Compound	Symmetry	System	Method	Bulk modulus [GPa]
Hf5ZrN6	P3m1	-	DFT-r2SCAN	273
NbBe4	I4/mmm	-	DFT-r2SCAN	155
Cs8Hg7NiH8F48	Cm	-	DFT-r2SCAN	16
Ta5Al3C	P63/mcm	-	DFT (LDA)	205
SrGeSe2	Pmc21	-	DFT-r2SCAN	40
Ni4Nb2O9	Pbcn	-	r²SCAN+U	180
TlSrCl3	Pnma	-	DFT-r2SCAN	22
YNiSi	Pnma	-	DFT-r2SCAN	116
Hf2MoTl	P4/mmm	-	DFT-PBEsol	133
Fe7Co4Ga	Cmmm	-	DFT-r2SCAN	192
CrB-type ZrAl	Cmcm	-	DFT-r2SCAN	115
Mg3Au	P63/mmc	-	DFT-r2SCAN	64
BaSr4Au2O8	I4/mmm	-	DFT-r2SCAN	100
Li2Ba4Cd3As6	Cmcm	-	r²SCAN+rVV10	47
BaCa2(AsO4)2	R-3	-	DFT-r2SCAN	88
YCuSe2	P21/c	-	DFT-r2SCAN	72
LuScRu2	Fm-3m	-	DFT-PBEsol	149
Li3Al2	R-3m	-	DFT-r2SCAN	39
tetradymite (Bi2Te2S)	R-3m	-	r²SCAN+D4	27
MgCu5	R32	-	DFT-r2SCAN	126
K2Ga4O7	P-31m	-	DFT-r2SCAN	142
Sc3Ga	P63/mmc	-	DFT-r2SCAN	71
Hf6In2N	P-3m1	-	DFT-r2SCAN	128
Rb2K2OBr2	I4/mmm	-	r²SCAN+rVV10	19
ScInS3	C2/m	-	DFT-r2SCAN	48
TaFeSi	Pnma	non-spin-polarized	DFT-r2SCAN	251
K2AgP	Cmcm	-	r²SCAN+rVV10	27
In6IrO12	R-3	-	r²SCAN+rVV10	175
Ga2BiAs	I-42d	-	r²SCAN+rVV10	57
Ca2Ni21B6	Fm-3m	-	DFT-r2SCAN	200
Tl2ThTe3	P21/m	-	r²SCAN+rVV10	27
TlEr3Te2	Immm	-	r²SCAN+rVV10	65